Simulation summary

MgHgTe2 (R3m); Boltzmann equation in r2SCAN; ratio of coherence conductivity κ_c to total lattice thermal conductivity κ_L at 300 K (BTE with the r2SCAN functional): 3.95 %; κ_L,max/κ_L,min at 300 K (r2SCAN, BTE): 1.56; smallest principal value of the lattice thermal conductivity tensor at 300 K from the Boltzmann transport equation with r²SCAN: 1.31 W/mK; mean relative phonon linewidth at 300 K (BTE, r2SCAN): 5.36 %; r2SCAN direction-averaged lattice thermal conductivity κ_L at 300 K: 1.8 W/mK
calcite-type ScBO3, carriers: holes; HSE06 with spin-orbit coupling where it matters, averaged at 300 K, over all directions; avg. m_h* at the HSE06 level: 2.73 m_0
Mn6Co6Ga3Ge (R3m); r2SCAN meta-GGA; largest local moment: 3.37 μ_B; magnetisation μ_0M: 0.79 T; Fermi-level spin polarization magnitude: 79 %; E(lowest non-FM order) − E(FM): -74 meV per magnetic atom
NaLiGeF6 (P312); HSE06 with spin-orbit coupling; computed E_gap: 8.95 eV
Cd8Se7S (F-43m); HSE06 hybrid DFT; formation energy per atom: -0.76 eV atom⁻¹
Y4P3Se (I4/mmm); isotropic Eliashberg theory in r2SCAN; isotropic Eliashberg T_c: 0.0 K
Y4Ti3SnO14 (R-3m); r2SCAN with independent particles and HSE06's gap, at 589 nm; birefringence at 589 nm (if below the direct band gap): 0.050; sub-direct-gap refractive index n(589 nm): 2.16
NaSi2N3 (Cmc21); an independent-particle absorption spectrum (r2SCAN, shifted to G0W0's gap) (remark: by direct transitions alone, 0.77 eV above the indirect gap); threshold energy hν for an absorption coefficient of 1 per micron: 7.33 eV